Computed values

Q: What does r²SCAN+rVV10 give for magnesium zinc telluride (Mg3ZnTe4) (#215)?
A: The energy above hull (E_hull) is 15 meV per atom, the E_coh is 3.03 eV atom⁻¹, the D_calc is 4.20 g/cc and the formation energy per atom including spin-orbit coupling is -0.881 eV atom⁻¹.